Simulation summary

We ran r2SCAN on a Hf_Ti center in B11 AgTi (25% Hf doping) and found that its D(E) averaged from about 0.4 eV below to about 0.4 eV above EF is 0.457 states/eV per atom.
We ran AM05 on fluorite-type CoSi2 (space group Fm-3m) and found that its D(E) averaged from about 0.4 eV below to about 0.4 eV above EF is 0.350 states/eV per atom.